We ran r2SCAN on triclinic C1 Ca1 V1 [P1] and found that its density is 2.73 g/cm³, its energy above competing phases is 97 meV/atom, its cohesive energy is 5.12 eV/atom and its states at Fermi level is 0.53 per eV per atom.